First-principles data

- rhombohedral KNbO3 (R3m), +1.5% uniaxial strain along [1-100]: HSE06 calculated band gap 3.4 eV
- SrZn2Al2 (I4/mmm, tetragonal): r²SCAN volume 20 Å³ per atom
- Zn3CoN (P4/mmm, tetragonal), +2% uniaxial strain along [001]: SevenNet-0 (machine-learned potential) energy relative to the unstrained cell 2.495 meV/atom, uniaxial stress, positive in tension 3.297 GPa
- CuAl3As2Se2 (P-4m2, tetragonal): PBEsol volume 22 Å³ per atom
- VMo2 (Cmcm): r²SCAN phonon-limited resistivity at 300 K 6 μΩ cm
- Sr2Ag (Pnnm, orthorhombic), at 2 GPa: PET-OMat-S (machine-learned potential) lowest optical phonon at the zone centre (negative if imaginary) 41.33 cm⁻¹
- Mn4Pd3Ni (P4/mmm): PBEsol density of states within about 0.2 eV of the Fermi level 0.476 states/eV per atom, spin polarisation near the Fermi level -36.53 %, shear modulus (Hill average) 59.46 GPa, Young's modulus (Hill average) 158.4 GPa, elastic constant C11 209.4 GPa, elastic constant C12 107.8 GPa
- LiRuF6 (P312, trigonal): DD-PBE0 calculated band gap 6.0 eV
- In2BrCl (Pm, monoclinic): TPSSh energy of mixing from InCl and InBr in the Cmcm structure 6.606 meV/atom
- PbGe4SeTe4 (I4/mmm): HISS electron effective mass 0.08 electron masses
- hafnium triselenide (HfSe3) (P2_1/m, monoclinic), -1.5% biaxial strain in the (001) plane, other dimensions held: HSE06+D3(BJ) energy relative to the unstrained cell 5.428 meV/atom
- ZrVAl2 (I4/mmm, tetragonal), on the lattice of TiVAl2: HSE06 calculated band gap 0.0 eV